Simulation summary

Formula  Symmetry  Case  Method  Remark  Formation energy [eV per atom]  lab value
ordered InP₀.₅Sb₀.₅  P3m1  -  MS2  doubtful: it includes the strain energy of another functional's geometry  -0.1  -
MnS  Fm-3m  -  LDA  not the ground state; doubtful: it includes the strain energy of another functional's geometry  -0.3  MnS (green, I, Fm-3m): formation enthalpy -48.8 kcal/mol, or -1.06 eV/atom
ordered Hf₀.₂₅Zr₀.₅Ti₀.₂₅N  Imma  Imma ordering, 46% unlike pairs  r2SCAN  doubtful: it includes the strain energy of another functional's geometry  -2.0  -
HfWO4  Pmmm  -  PBE  doubtful: it includes the strain energy of another functional's geometry  -2.5  -
Zr₂SiN₄  I-42d  -  PBE  -  -1.3  -
ZrSiO₄  F222  -  PBE  -  -3.0  ZrSiO4 (zircon, I41/amd): formation enthalpy -2034.2 kJ/mol (298.15 K)
SnSi₂CGe₂  P3m1  -  LAK  doubtful: it includes the strain energy of another functional's geometry  0.6  -
CsScCoF₆  Imma  -  PBE+U  -  -3.4  -
RuCo2PdSi8  Pmmm  -  r2SCAN+rVV10  -  -0.4  -
ThRu2Ge2  I4/mmm  -  PBEsol  -  -0.7  -
Sr2CdMoS6  I4/m  -  PET-OMat-S (machine-learned potential)  -  -1.0  -
ZrMoS5  Pm  -  PBE  -  -0.6  -
Ba₂PbSn₃O₉  P4/mmm  -  PBE  -  -1.9  -
Ga₂B₂N₃As  P-6m2  -  MACE-MPA-0 (machine-learned potential)  doubtful: it includes the strain energy of another functional's geometry  0.3  -
PdAgAl4  P4/mmm  -  PET-OMat-S (machine-learned potential)  -  -0.2  -
BaPd₂As₂  C2/m  -  PBEsol  doubtful: it includes the strain energy of another functional's geometry  -0.8  -